Calculated properties

GeAlSbSe (P3m1) by rVV10 -> harmonic average of the effective mass of holes over crystal directions 0.218 m0, shear modulus (VRH average) 16.70 GPa, Hill-averaged Young's modulus 42.22 GPa, C11 82.89 GPa, C12 20.70 GPa
cadmoselite (cadmium(II) selenide) by evGW@r2SCAN -> calculated minimum direct energy gap 1.661 eV; vs measured: band gap = 1.75 eV (hexagonal)
MgZnIn$_4$O$_8$ (F$\bar{4}$3m), -1.5% uniaxial strain along [111] by PET-OMAD-S (machine-learned potential) -> V/N 12.7 Å³/atom
MnFeSi$_4$ (P4/mmm) by PBEsol -> magnetization M 0.05 Bohr magnetons per atom
Rb$_2$HfBr$_6$ (I4/m) by LDA (remark: without LO-TO splitting) -> highest Γ-point phonon frequency 216 1/cm
Ca$_2$Zn$_2$Al (Immm) by r2SCAN -> D(E) averaged from about 0.2 eV below to about 0.2 eV above E$_F$ 0.418 states/eV per atom
Pt4AsP6N (P1) by PBEsol (remark: doubtful: the gap is so narrow that the bands may be crossed or inverted) -> calculated electronic band gap 0.06 eV
Ba$_4$BiAsO$_8$ (Cmmm), on the lattice of Ba4BiSbO8 by r2SCAN -> calculated minimum direct energy gap 2.143 eV
LiNbO3-type ZnTiO3 (R3c), -0.8% uniaxial strain along [1-100] by TASK -> calculated electronic band gap 3.66 eV; vs measured: unstrained ZnTiO3 (R-3): band gap = 3.1 eV
Hf$_3$Te$_2$ (I4/mmm), +1.5% uniaxial strain along [100] by r2SCAN+rVV10 -> V/N 24.9 Å³/atom
In$_2$AlP$_2$N (Cm) by PET-OMat-S (machine-learned potential) -> wavenumber of the lowest-lying optical phonon at the Brillouin zone centre (negative if imaginary) 80.16 1/cm, mean κ$_{lat}$ (T = 300 K) 20.54 W/m·K, κ$_l$,avg (300 K, no isotope scattering) 20.60 W/m·K
MgAs2O6 (P-31m), -2.4% uniaxial strain along [11-20] by PBEsol -> calculated minimum direct energy gap 3.500 eV
SbInO$_3$ (Pna2$_1$) by r2SCAN+D3(BJ)-ATM -> ε$_∞$ (isotropic average) 5.193, orientationally averaged refractive index in the long-wavelength limit 2.279
Zr$_4$Ta$_4$SiGe$_3$ (Amm2) by PBEsol -> length of lattice vector a 5.424 Å, cell parameter along the b axis 5.423 Å, c 14.76 Å, crystal density 10.21 g/cm3, mean nearest-neighbor separation 2.747 Å
YCu$_4$Al$_2$ (I4/mmm) by r2SCAN -> length of lattice vector a 6.354 Å, c 5.105 Å, crystal density 6.397 g/cm3, mean nearest-neighbor separation 2.508 Å
TiPtRu$_2$ (P4/mmm) by HSE06 -> bulk modulus 283 GPa
H2InI3Br2 (P1) by r2SCAN+D3(BJ) -> m$_e$* 0.89 m0
ordered W$_{0.75}$Mo$_{0.25}$ (Immm) by PBEsol -> D(E) averaged from about 0.2 eV below to about 0.2 eV above E$_F$ 0.490 states/eV per atom, average electron speed at the Fermi level 7.330 10⁵ m/s, free-carrier plasma energy averaged over all directions 7.733 eV, orientationally averaged ρλ figure of merit 7.651 10⁻¹⁶ Ω m²
MgSnP$_2$O$_8$ (C2/m), -1.5% biaxial strain in the (100) plane, other dimensions held by r2SCAN -> static ε$_r$ 7.4
WCuAl (Fmmm) by r2SCAN -> crystal density 10.70 g/cm3, mean nearest-neighbor separation 2.490 Å, length of lattice vector a 4.776 Å, cell parameter along the b axis 7.799 Å, c 9.140 Å, average nearest-neighbor distance at the 13-coordinate W site 2.818 Å
Cs$_4$AuCl$_3$ (Pm$\bar{3}$m) by r2SCAN -> V/N 44.1 Å³/atom
Hf$_2$Nb$_2$In (I4/mmm) by r2SCAN+SOC -> D(E) averaged from about 0.2 eV below to about 0.2 eV above E$_F$ 0.843 states/eV per atom
WTi$_2$TaC$_4$ (R3m) by PBEsol -> bulk modulus 313 GPa
TiCoNiAl (F-43m) by PBEsol -> magnetization M 0.04 Bohr magnetons per atom
elemental tin (Sn) (Pm$\bar{3}$n) by HSE06 -> D(E) averaged from about 0.2 eV below to about 0.2 eV above E$_F$ 0.496 states/eV per atom
NbV4W (F-43m) by HSE06 -> bulk modulus 242 GPa
CdAlSbTe (R3m) by r2SCAN -> formation energy -0.39 eV per atom
SmYO2Br2 (Imma) by HSE06+D3(BJ) -> magnetization M 0.83 Bohr magnetons per atom
HfZrIr4Ga2 (Cmmm) by LDA (remark: doubtful: it includes the strain energy of another functional's geometry) -> mixing energy relative to HfIr$_2$Ga and ZrIr$_2$Ga in the I4/mmm structure 0.240 meV per atom
K3Ta2PO9 (P-3m1) by r2SCAN -> m$_e$* 0.59 m0
ScAgS2 (P-421m) by PBEsol (remark: doubtful) -> static ε$_r$ 27.9
Sr2CdBi2 (Cmc21) by r2SCAN -> crystal density 6.555 g/cm3, mean nearest-neighbor separation 3.137 Å, length of lattice vector a 4.879 Å, cell parameter along the b axis 18.26 Å, c 8.024 Å, average nearest-neighbor distance at the 4-coordinate Cd site 3.021 Å